First-principles data

amorphous In-Ga-Zn-O (In:Ga:Zn = 2:1:3), In atom (neighbours O at 2.15, 2.17, 2.23, 2.24 and 2.26 Å; H at 1.74 Å; nearest metal Zn at 3.00 Å; 1.74 Å from the defect) at an O vacancy holding one H (charge -1; as H on metal; the missing O was bonded to 1 In, 1 Ga and 1 Zn; nearest metals Zn at 1.7 Å, Ga at 1.7 Å, In at 2.3 Å, In at 2.8 Å and Zn at 3.2 Å) / r²SCAN ΔSCF (remark: not checked against measurements; a learned potential made the glass; it may ionize in a larger cell; metals trap two of the electrons, and in HSE06 such forms are almost never as stable as charge +1; without the cell's charged background, about 0.2 eV higher per unit of positive charge) / ΔBE(In 3d) relative to the In mean in the defect-free film: -0.91 eV
β-Si$_3$N$_4$, nitrogen vacancy next to an oxygen-for-nitrogen substitution, on the N site with 3 Si neighbours at a mean 1.73 Å and the N site with 3 Si neighbours at a mean 1.74 Å, net spin 0 μB at charge -2 and 1 μB at charge -3 / HISS (remark: such values missed their lab check) / spectral width of the emission at T = 0 K (h⁺ capture, initial q = -3): 0.60 eV